According to r2SCAN molecular dynamics, the recoil ejection of Mo from the surface of initially bare Mo(110), then modified (added S: 3.6 per nm²) (kick along the outward normal to the Mo atom, which has 10 Mo-Mo and 1 Mo-S bonds to the surface and lies 1.68 Å below the highest atom, 0.84 nm² cell at 0 K, one trajectory after a recoil of 8.081 eV) has a spin moment inside the atomic spheres of the molybdenum at 135.73 fs of 4.45 Bohr magnetons, a spin moment inside the atomic spheres of the molybdenum at 173.95 fs of 4.51 Bohr magnetons and a spin moment inside the atomic spheres of the molybdenum at 216.42 fs of 4.54 Bohr magnetons.